ordered Cd0.2Zn0.8Se0.2Te0.8 (Cm) by SevenNet-l3i5 (machine-learned potential) -> lowest zone-center optical phonon frequency (negative if imaginary) 25.01 cm^-1